{"compound": "gas-phase DEA pathway of Pt(PF3)2 with Pt(PF3)⁻ as the ionic fragment and PF3 as the neutral fragment", "method": "r²SCAN-D4//ωB97X-D3(BJ)", "remark": "not checked against measurements", "0 K thermochemical threshold energy [eV]": 0.62}
{"compound": "the gas-phase dissociative electron attachment e⁻ + BiF4 → BiF3⁻ + F", "method": "ωB97M-V//ωB97X-D3(BJ)", "remark": "not checked against measurements", "0 K thermochemical threshold energy [eV]": -0.61}
{"compound": "the gas-phase dissociative ionization e⁻ + MoCl2Br2 → MoCl2Br⁺ + Br + 2 e⁻", "method": "r²SCAN-D4//ωB97X-D3(BJ)", "remark": "not checked against measurements", "0 K thermochemical threshold energy [eV]": 11.75}
{"compound": "gas-phase dissociative ionization e⁻ + TaCl4(NMe2) → TaCl3(NMe2) + Cl⁺ + 2 e⁻", "method": "PBE0-D3(BJ)//ωB97X-D3(BJ)", "remark": "not checked against measurements", "0 K thermochemical threshold energy [eV]": 16.75}
{"compound": "the gas-phase ion-pair formation e⁻ + InH2(OiPr) → InH2⁻ + OiPr⁺ (rearranged) + e⁻", "method": "PBE0-D3(BJ)//ωB97X-D3(BJ)", "remark": "not checked against measurements", "0 K thermochemical threshold energy [eV]": 7.54}
{"compound": "the gas-phase dissociative electron attachment e⁻ + TiI4 → TiI3⁻ + I", "method": "CCSD(T)//ωB97X-D3(BJ)", "remark": "not checked against measurements; a large triples correction", "0 K thermochemical threshold energy [eV]": 0.13}
{"compound": "the gas-phase dissociative electron attachment e⁻ + Sn(vinyl)2 → Sn(vinyl) + C2H3⁻", "method": "ωB97M-V//ωB97X-D3(BJ)", "remark": "not checked against measurements", "0 K thermochemical threshold energy [eV]": 2.10}
{"compound": "the gas-phase dissociative electron attachment e⁻ + NHEt → MeCH=NH + H⁻", "system": "parent molecule: ethylaminyl radical", "method": "B2GP-PLYP-D3(BJ)//ωB97X-D3(BJ)", "remark": "not checked against measurements", "0 K thermochemical threshold energy [eV]": 0.57}
{"compound": "electron-impact cracking of SO2Br2 gas to SOBr2⁺ + O + 2e⁻", "method": "r²SCAN-D4//ωB97X-D3(BJ)", "remark": "not checked against measurements", "0 K thermochemical threshold energy [eV]": 14.12}
{"compound": "gas-phase dissociative ionization e⁻ + InMeF → InF⁺ + CH3 + 2 e⁻", "method": "ωB97M-V//ωB97X-D3(BJ)", "remark": "not checked against measurements", "0 K thermochemical threshold energy [eV]": 10.52}
{"compound": "gas-phase electron-impact dissociative ionization BeF + e⁻ → F⁺ + Be + 2e⁻", "method": "B2GP-PLYP-D3(BJ)//ωB97X-D3(BJ)", "remark": "not checked against measurements", "0 K thermochemical threshold energy [eV]": 23.24}
{"compound": "electron-impact cracking of SnF(NH2) gas to Sn(NH2)⁺ + F + 2e⁻", "method": "ωB97M-V//ωB97X-D3(BJ)", "remark": "not checked against measurements", "0 K thermochemical threshold energy [eV]": 11.82}